Simulation summary

Formula & Symmetry & System & Method & Remark & Result \\
\hline
Al1 Pd3 & Pm$\bar{3}$m, #221 & - & vdW-DF-cx & - & wavenumber of the lowest-lying optical phonon at the Brillouin zone centre (negative if imaginary) 127.8 cm⁻¹ \\
InBN2 & P-4m2 & +0.75% biaxial strain in the (110) plane & TPSSh & - & calculated minimum direct band gap 1.373 eV \\
Ca1 Mg1 O6 W1 Y1 & Cm, #8 & - & vdW-DF-C09 & - & mean atomic volume 12 Å^3/atom \\
Ba1 O8 V2 Zr1 & P$\bar{3}$m1, #164 & - & HSE06 & without LO-TO splitting & highest Γ-point phonon frequency 1004 cm⁻¹ \\
CaPb3Ga4O10 & P1 & - & PBEsol & - & lattice parameter a 5.585 angstrom; unit-cell parameter b 5.739 angstrom; cell parameter along the c axis 8.393 angstrom; calculated density 7.680 g cm⁻³; average nearest-neighbour interatomic distance 2.020 angstrom \\
Cu2 Ga1 In1 Se2 Te2 & Fmm2, #42 & - & PBEsol & - & mean atomic volume 25 Å^3/atom \\
CoNi3Mn2 & P2/m & on the lattice of CoNi3Al2 & vdW-DF & - & total magnetic moment per atom 1.7 Bohr magnetons per atom \\
Be1 Cd2 Se3 & Cc, #9 & - & r2SCAN & - & directionally averaged hole effective mass (harmonic mean) 0.416 m0 \\